non-crystalline In-Ga oxide of metal composition In:Ga = 1:2, O atom (bonded to 3 In; 1.45 Å from the defect) at interstitial H (charge -1; as a hydroxyl; nearest metals In at 2.5 Å, In at 2.5 Å, Ga at 2.5 Å, Ga at 2.6 Å and In at 2.6 Å); DFT-r2SCAN (remark: such values missed their lab check; a learned potential made the glass; metals trap two of the electrons, and in HSE06 such forms are almost never as stable as charge +1); nuclear quadrupole coupling constant C_Q of ¹⁷O 3.84 MHz; quadrupolar asymmetry 0.29
amorphous In-Ga-Zn oxide (In:Ga:Zn = 1:3:2), O atom (bonded to 2 In and 1 Ga; 3.62 Å from the defect) at interstitial H (charge +1; as a hydroxyl; nearest metals Ga at 2.3 Å, Zn at 2.4 Å, Zn at 2.4 Å, Ga at 2.7 Å and Zn at 2.7 Å); LAK on r²SCAN geometries (remark: such values missed their lab check; a learned potential made the glass); nuclear quadrupole coupling constant C_Q of ¹⁷O 3.51 MHz
amorphous Ga-Zn oxide (Ga:Zn = 1:1), O atom (bonded to 1 Ga and 3 Zn; 2.94 Å from the defect) at interstitial H (charge -1; as a hydroxyl; nearest metals Ga at 2.5 Å, Ga at 2.6 Å, Zn at 2.6 Å, Zn at 2.9 Å and Zn at 3.4 Å); LAK on r²SCAN geometries (remark: such values missed their lab check; a learned potential made the glass; metals trap two of the electrons; includes a lasting rearrangement of the glass); nuclear quadrupole coupling constant C_Q of ¹⁷O 2.83 MHz
In-Ga-Zn oxide (amorphous, 1:4:1 metal atomic ratio), O atom (bonded to 1 In and 3 Ga at 1.85 to 2.24 Å), defect-free, melt-quenched sample 8; LAK on r²SCAN geometries (remark: such values missed their lab check; a learned potential made the glass); nuclear quadrupole coupling constant C_Q of ¹⁷O 1.67 MHz
amorphous In-Ga-Zn oxide (In:Ga:Zn = 1:1:2), O atom (bonded to 1 In and 3 Zn; 3.17 Å from the defect) at an O vacancy holding one H (charge -1; as H on metal; the missing O was bonded to 1 In, 1 Ga and 2 Zn; nearest metals In at 1.7 Å, Zn at 2.1 Å, Zn at 2.2 Å, Ga at 2.6 Å and Ga at 3.5 Å); HSE06 on r²SCAN geometries (remark: such values missed their lab check; a learned potential made the glass; metals trap two of the electrons, and in HSE06 such forms are almost never as stable as charge +1); nuclear quadrupole coupling constant C_Q of ¹⁷O 3.43 MHz
non-crystalline In-Zn oxide of metal composition In:Zn = 1:5, O atom (bonded to 2 In and 2 Zn; 2.50 Å from the defect) at an O vacancy (charge +2; the missing O was bonded to 4 Zn; nearest metals Zn at 2.0 Å, Zn at 2.1 Å, Zn at 2.3 Å, Zn at 2.5 Å and Zn at 3.3 Å); DFT-r2SCAN (remark: such values missed their lab check; a learned potential made the glass; includes a lasting rearrangement of the glass); nuclear quadrupole coupling constant C_Q of ¹⁷O 3.15 MHz; quadrupolar asymmetry 0.22
amorphous In-Ga-Zn oxide (In:Ga:Zn = 2:1:3), O atom (bonded to 1 Ga and 3 Zn; 3.98 Å from the defect) at an O vacancy holding one H (charge +1; as H on metal; the missing O was bonded to 1 In, 1 Ga and 1 Zn; nearest metals Zn at 1.9 Å, In at 2.2 Å, In at 3.0 Å, Zn at 3.1 Å and Zn at 3.1 Å); LAK on r²SCAN geometries (remark: such values missed their lab check; a learned potential made the glass; includes a lasting rearrangement of the glass); nuclear quadrupole coupling constant C_Q of ¹⁷O -2.73 MHz
amorphous In-Ga-Zn oxide (In:Ga:Zn = 5:1:6), O atom (bonded to 1 In and 3 Zn; 3.92 Å from the defect) at an O vacancy holding two H (charge 0; as two H on metals; the missing O was bonded to 1 In and 2 Zn; nearest metals Zn at 1.9 Å, In at 2.1 Å, Zn at 2.1 Å, Zn at 2.8 Å and Zn at 3.0 Å); DFT-r2SCAN (remark: such values missed their lab check; a learned potential made the glass; includes a lasting rearrangement of the glass); nuclear quadrupole coupling constant C_Q of ¹⁷O -1.98 MHz; quadrupolar asymmetry 0.75
amorphous Ga-Zn oxide (Ga:Zn = 1:5), O atom (bonded to 2 Ga and 1 Zn; 3.00 Å from the defect) at an O vacancy (charge 0; the missing O was bonded to 1 Ga and 3 Zn; nearest metals Zn at 1.6 Å, Ga at 1.6 Å, Zn at 2.4 Å, Zn at 2.4 Å and Ga at 3.2 Å); DFT-r2SCAN (remark: such values missed their lab check; a learned potential made the glass); nuclear quadrupole coupling constant C_Q of ¹⁷O 5.69 MHz; quadrupolar asymmetry 0.49
non-crystalline In-Zn oxide of metal composition In:Zn = 1:2, O atom (bonded to 2 In and 1 Zn; 2.58 Å from the defect) at interstitial H (charge -1; as H on metal; nearest metals Zn at 1.7 Å, Zn at 2.0 Å, In at 2.0 Å, In at 2.8 Å and Zn at 3.3 Å); DFT-r2SCAN (remark: such values missed their lab check; a learned potential made the glass; it may ionize in a larger cell; usually not the lowest form at this charge); nuclear quadrupole coupling constant C_Q of ¹⁷O 4.04 MHz; quadrupolar asymmetry 0.53
amorphous In-Ga-Zn oxide (In:Ga:Zn = 5:1:3), O atom (bonded to 1 In and 3 Zn; 3.02 Å from the defect) at an O vacancy (charge +2; the missing O was bonded to 3 In and 1 Zn; nearest metals Zn at 2.1 Å, In at 2.5 Å, In at 2.6 Å, In at 2.8 Å and Zn at 3.1 Å); LAK on r²SCAN geometries (remark: such values missed their lab check; a learned potential made the glass; includes a lasting rearrangement of the glass; the sign means little, as η is near 1); nuclear quadrupole coupling constant C_Q of ¹⁷O 2.13 MHz
amorphous In-Ga oxide (In:Ga = 3:1), O atom (bonded to 2 In and 1 Ga; 3.62 Å from the defect) at an O vacancy (charge +2; the missing O was bonded to 2 In and 2 Ga; nearest metals Ga at 2.2 Å, Ga at 2.3 Å, In at 2.3 Å, In at 2.4 Å and Ga at 3.6 Å); HSE06 on r²SCAN geometries (remark: such values missed their lab check; a learned potential made the glass); nuclear quadrupole coupling constant C_Q of ¹⁷O 5.30 MHz